Relaxed structures from a DFT study of a Ge vacancy near the interface of SiO2 on relaxed Si0.25Ge0.75(001)

They can include metastable forms and reference structures, such as a clean host or a free molecule. Learned potentials proposed many of the starting structures, and made any amorphous part.

A periodic cell (Ge139H8O144Si132, charge -4), relaxed in HSE06:
423
Lattice="11.2212 11.2212 0 -11.2212 11.2212 0 0.0683 0.5976 30.4881" pbc="T T T"
O -0.666 5.561 0.098
O -0.667 16.783 0.099
O -0.086 0.311 0.356
O -0.081 11.53 0.356
Ge 1.67 7.418 0.525
O -5.841 9.283 0.461
O 5.386 9.282 0.46
O -7.639 11.109 0.457
O 3.585 11.11 0.454
Ge -4.536 12.391 0.523
Ge 6.681 12.392 0.517
Ge 1.676 18.634 0.522
Si 4.806 4.817 0.744
Si 4.802 16.042 0.744
Si 0.974 1.472 0.817
Si -4.533 6.38 0.761
Si 10.091 10.365 0.847
Si 0.974 12.694 0.825
Si -4.529 17.596 0.764
Si -1.586 4.495 0.914
Si -1.134 10.372 0.85
Si -1.58 15.707 0.914
Si -5.329 8.374 1.74
Si 5.883 8.366 1.739
Si -8.456 11.595 1.834
Si 2.762 11.583 1.835
Ge 2.913 5.805 1.896
Ge 5.662 14.147 1.95
Ge 2.907 17.018 1.903
Ge 0.099 8.647 1.993
Ge 8.346 11.402 2.048
Ge -5.55 14.151 1.953
Ge 0.094 19.856 1.988
Ge -0.155 3.037 2.113
Ge -2.868 11.415 2.06
Ge -0.162 14.25 2.125
Ge -2.898 5.754 2.349
Ge -2.9 16.96 2.35
Ge -6.925 7.27 3.294
Ge 4.296 7.269 3.303
Ge -4.164 9.818 3.345
Ge 7.053 9.813 3.342
Ge -9.632 10.021 3.328
Ge 1.575 10.04 3.344
Ge 4.149 12.832 3.349
Ge 1.462 4.4 3.358
Ge -7.044 12.815 3.35
Ge 1.455 15.615 3.367
Ge -1.51 1.603 3.525
Ge -1.368 7.29 3.459
Ge -1.353 18.475 3.458
Ge -1.506 12.824 3.557
Ge -4.19 15.39 3.616
Ge 7.011 15.413 3.599
Ge -5.588 11.334 4.727
Ge 5.575 11.305 4.697
Ge 0.043 0.139 4.756
Si 2.843 3.006 4.78
Ge 5.581 5.747 4.795
Ge -5.652 5.756 4.807
Ge 0.038 5.795 4.794
Si -8.306 8.62 4.771
Si 2.91 8.626 4.765
Si 8.472 8.597 4.849
Ge 0.046 11.367 4.804
Si 2.795 14.202 4.808
Ge 0.011 16.966 4.826
Si -2.727 8.648 4.874
Si -2.785 2.941 5.002
Si -2.779 14.156 5.047
Ge 1.448 1.591 6.149
Ge 1.477 18.424 6.132
Si -1.362 4.388 6.209
Si 4.203 4.356 6.191
Ge -4.161 7.186 6.156
Ge 1.465 7.241 6.154
Si -6.968 9.974 6.153
Si 4.209 9.99 6.177
Si 9.863 9.975 6.174
Si -1.422 10.065 6.244
Ge 6.985 12.709 6.199
Ge 1.335 12.9 6.235
Si 4.158 15.593 6.172
Ge -4.149 18.366 6.178
Ge -4.119 12.627 6.293
Si -1.295 15.511 6.289
Ge 5.62 8.591 7.538
Ge 2.779 11.377 7.548
Ge -5.563 14.183 7.55
Ge 0.033 2.989 7.575
Ge -2.758 5.779 7.59
Ge 2.838 5.777 7.562
Ge -5.559 8.63 7.572
Ge 0.027 8.656 7.565
Ge 8.462 11.338 7.582
Ge -8.347 11.379 7.558
Ge 5.566 14.184 7.56
Ge -2.754 16.925 7.583
Ge 2.788 16.958 7.599
Ge 0.025 19.801 7.57
Ge -2.435 11.639 7.868
Ge -0.302 13.904 7.871
Ge -4.059 10.038 8.912
Ge 1.343 15.479 8.923
Ge -1.384 1.58 8.99
Ge 1.451 4.367 9.005
Ge -7.002 7.199 8.951
Ge -1.392 7.238 9.001
Ge 4.221 7.201 8.994
Ge 7.048 9.943 8.998
Ge -9.756 9.966 8.991
Ge -6.973 12.81 9.007
Ge 4.155 12.805 9.004
Ge 7.043 15.558 8.978
Ge -1.393 18.384 9.004
Ge 1.354 10.068 9.082
Ge -4.064 15.453 9.058
Ge -0.31 11.682 10.111
Si -2.461 13.936 10.149
Ge -5.576 16.944 10.333
Ge -0.006 5.761 10.386
Si -2.798 8.633 10.392
Si 2.823 8.617 10.358
Ge -5.513 11.381 10.384
Ge 5.619 11.385 10.381
Si -8.358 14.216 10.392
Si 2.787 14.223 10.398
Si 8.462 14.194 10.383
Ge -0.002 16.909 10.391
Ge 5.599 16.984 10.371
Si -2.789 19.792 10.388
Si 2.866 19.801 10.393
Ge 0.032 22.596 10.403
Si -1.365 10.04 11.639
Ge -4.189 7.195 11.743
Ge 1.451 7.177 11.745
Si -6.955 9.98 11.716
Si 4.219 9.967 11.735
Ge 1.358 12.775 11.692
Ge -4.038 12.886 11.691
Si -1.46 15.476 11.692
Si 4.193 15.584 11.736
Ge 1.44 18.36 11.728
Si -1.415 21.179 11.721
Si -1.398 4.342 11.759
Ge -9.752 12.836 11.785
Ge 7.067 12.817 11.776
Si -6.989 15.598 11.752
Ge -4.199 18.384 11.761
Ge -0.065 8.589 13.031
Ge -2.802 5.735 13.129
Ge -8.295 11.383 13.127
Ge -2.734 11.362 13.123
Ge 2.864 11.414 13.089
Ge -5.529 14.26 13.11
Ge 5.637 14.282 13.143
Ge -2.777 16.916 13.105
Ge -0.036 19.762 13.068
Ge 0.019 3.016 13.202
Ge 2.83 5.722 13.178
Ge -5.634 8.583 13.173
Ge 5.579 8.579 13.162
Ge 8.482 11.362 13.165
Ge 0.014 14.235 13.159
Ge 2.822 16.936 13.19
Ge 1.39 9.964 14.38
Ge 1.4 21.181 14.39
Ge -1.378 7.114 14.514
Ge -4.117 9.93 14.547
Ge -6.866 12.841 14.544
Ge 4.318 12.819 14.546
Ge -1.395 18.311 14.524
Ge 4.127 7.205 14.617
Ge 7.082 9.915 14.561
Ge -1.381 12.821 14.584
Ge 9.84 12.82 14.614
Ge 4.126 18.426 14.613
Ge 1.453 4.352 14.705
Ge 1.431 15.552 14.692
Ge -4.223 15.681 14.651
Ge 6.995 15.679 14.658
Si -2.712 8.528 15.916
Si 2.643 8.611 15.899
Ge 0.088 11.355 15.915
Si -2.711 19.748 15.921
Si 2.651 19.828 15.913
Ge 0.098 22.57 15.923
Ge -5.459 11.367 15.968
Ge 5.754 11.373 15.972
Si -8.325 14.1 16.016
Si 2.883 14.101 16.018
Si -2.793 14.233 15.956
Si 8.42 14.235 15.971
Ge 0.006 5.827 16.102
Ge 5.566 5.932 16.117
Ge 0.016 17.046 16.105
Ge 5.562 17.153 16.117
Ge -7.452 10.389 17.011
Ge 3.763 10.384 17.008
Si -0.906 9.524 17.081
Si -9.171 12.1 17.099
Si 2.042 12.093 17.096
Si -0.908 20.743 17.086
Si 0.816 7.838 17.238
Si 0.816 19.057 17.243
Si -4.007 12.779 17.317
Si 7.213 12.771 17.327
Si -4.157 7.387 17.408
Si 7.058 7.389 17.411
Si -6.952 15.527 17.355
Si 4.264 15.522 17.351
Ge -1.316 4.208 17.456
Ge -1.32 15.432 17.451
H -0.307 3.171 17.974
H -0.306 14.403 17.976
O -2.826 12.151 18.314
O 8.405 12.158 18.322
O -3.481 6.285 18.393
O -3.479 17.515 18.395
O 3.307 5.059 18.506
O -4.725 8.544 18.458
O 6.497 8.552 18.459
H -7.268 10.039 18.489
H 3.954 10.026 18.483
Si -5.674 13.901 18.504
Si 5.543 13.898 18.505
O 3.313 16.288 18.504
O -1.327 9.967 18.626
O -1.318 21.196 18.63
O -9.365 12.062 18.768
O 1.856 12.052 18.768
O 1.006 7.699 18.899
O 1.006 18.93 18.904
O -6.859 12.849 18.954
O 4.362 12.842 18.954
Si -2.338 5.489 19.2
Si -2.336 16.714 19.199
Si -2.212 11.093 19.362
Si 9.017 11.097 19.369
O 0.903 5.213 19.662
Si -8.285 12.818 19.702
Si 2.932 12.817 19.696
O 0.909 16.443 19.661
Si 2.394 4.625 19.763
O -1.278 6.582 19.789
Si 2.397 15.848 19.758
O -1.276 17.807 19.791
O 2.295 3.048 19.911
Si -4.556 9.159 19.94
Si 6.668 9.164 19.941
O 2.29 14.27 19.887
O -5.026 14.403 19.909
O 6.188 14.404 19.91
Si 0.322 6.695 19.959
O -3.496 10.367 20.045
O 7.733 10.368 20.049
Si 0.323 17.921 19.962
O -3.068 4.807 20.493
O -5.996 9.697 20.492
O 5.231 9.707 20.494
O -1.251 11.834 20.47
O 9.976 11.838 20.476
O -3.069 16.035 20.494
O -4.075 8.011 21
O 7.145 8.013 20.999
Si -4.511 15.481 20.965
Si 6.709 15.479 20.966
O -5.628 16.648 21.06
O 5.597 16.65 21.064
O 2.992 5.155 21.159
O -8.011 12.199 21.158
O 3.201 12.212 21.16
O 2.997 16.361 21.159
O 3.997 7.527 21.281
O 3.991 18.741 21.285
O 0.662 7.144 21.476
O 0.664 18.369 21.479
Si 4.235 5.989 21.705
Si -6.781 9.004 21.731
Si 4.444 9.011 21.73
Si 4.235 17.203 21.709
Si -0.643 11.476 21.932
Si 10.583 11.479 21.939
O -8.074 9.836 22.207
O 3.15 9.842 22.203
O -1.135 9.964 22.183
O -10.249 11.471 22.178
O 0.967 11.468 22.175
O -1.13 21.188 22.186
Si -8.641 11.353 22.361
Si 2.575 11.357 22.359
O -4.363 14.714 22.37
O 6.858 14.711 22.371
Si -4.277 8.005 22.604
Si 6.944 8.005 22.602
O -5.667 8.806 22.919
O 5.556 8.809 22.919
O -1.286 12.473 23.027
O 9.942 12.475 23.034
Si 0.505 6.896 23.056
Si 0.506 18.12 23.059
O -4.319 6.497 23.163
O -4.319 17.718 23.161
O 4.22 5.84 23.316
O 4.218 17.053 23.32
O -0.202 5.482 23.386
O -3.062 8.693 23.363
O 8.162 8.691 23.359
O -0.2 16.707 23.389
Si -1.542 9.147 23.496
Si -1.541 20.37 23.497
O -0.469 7.989 23.714
O -0.466 19.214 23.718
O 1.925 6.989 23.805
O -8.107 11.882 23.798
O 3.109 11.886 23.797
O 1.927 18.213 23.807
Si -4.636 14.275 23.889
Si 6.584 14.274 23.89
O -5.997 13.432 24.047
O 5.224 13.431 24.048
O -3.474 13.252 24.336
O 7.748 13.252 24.337
O -1.318 3.452 24.402
Si -1.866 13.18 24.353
Si 9.355 13.181 24.359
O -1.319 14.673 24.391
Si 3.209 6.307 24.49
Si 3.209 17.528 24.493
Si -1.074 5.003 24.659
Si -4.051 5.926 24.656
Si -1.075 16.223 24.659
Si -4.051 17.147 24.654
O -2.454 5.823 24.831
O -1.546 10.054 24.795
O -4.659 15.645 24.773
O 6.562 15.644 24.773
O -2.453 17.045 24.83
O -1.554 21.278 24.795
Si -7.117 12.604 24.863
Si 4.1 12.606 24.862
O 2.809 5.015 25.354
O 3.931 7.393 25.438
O 2.805 16.24 25.361
O 3.934 18.614 25.438
O -4.699 6.987 25.705
O 6.521 6.988 25.701
O -1.414 12.425 25.71
O 9.803 12.425 25.717
O -7.995 13.676 25.678
O 3.223 13.679 25.676
O -6.452 11.583 25.945
O 4.763 11.584 25.945
O -0.246 5.196 26.02
Si -0.992 10.898 26.011
Si 10.225 10.897 26.012
O -0.248 16.407 26.022
O 0.621 10.775 26.11
O 0.617 21.993 26.107
Si 3.238 3.882 26.413
Si -6.031 7.597 26.438
Si 5.189 7.596 26.436
Si 3.235 15.104 26.415
O -5.997 9.164 26.855
O 5.224 9.165 26.852
O -6.554 15.427 27.079
O 4.667 15.426 27.079
Si -6.705 10.589 27.222
Si 4.516 10.588 27.221
O -8.314 10.44 27.349
O -1.63 10.296 27.366
O 9.589 10.292 27.366
O 2.909 10.438 27.356
Si -9.794 11.032 27.492
Si 1.429 11.031 27.497
O 2.2 3.836 27.619
Si -0.486 5.097 27.61
O 2.201 15.055 27.624
Si -0.485 16.314 27.612
O 5.009 6.72 27.779
O -9.893 12.608 27.775
O 1.332 12.607 27.782
O 5.008 17.94 27.781
O -1.99 5.587 27.961
O -1.989 16.807 27.961
O -0.269 3.563 28.127
O -0.267 14.782 28.132
Si -5.971 16.398 28.231
Si 5.248 16.397 28.231
O 0.592 6.097 28.293
O -4.409 15.999 28.331
O 6.811 15.999 28.333
O 0.593 17.315 28.292
Si 1.18 2.866 28.385
Si 1.182 14.085 28.393
Si -0.908 9.754 28.713
O 0.648 10.238 28.665
O -6.186 11.158 28.658
O 5.041 11.157 28.655
Si -0.906 20.972 28.711
O 0.647 21.463 28.664
O -0.855 8.157 28.86
O -0.851 19.377 28.858
Si -3.146 5.442 29.085
Si -3.144 16.661 29.087
Si 0.191 7.085 29.526
Si 0.191 18.302 29.526
O -3.691 6.834 29.75
H -3.811 13.533 29.743
H 7.426 13.523 29.742
O -6.688 16.209 29.658
O 4.532 16.208 29.658
O -3.69 18.053 29.75
O 1.554 2.819 29.939
O -1.712 10.387 29.945
O 9.509 10.383 29.944
O 1.558 14.04 29.946
O -2.552 4.478 30.258
Si -6.113 11.332 30.31
Si 5.108 11.329 30.307
O -2.549 15.696 30.256
H 2.735 9.02 30.432
H 2.733 20.243 30.427
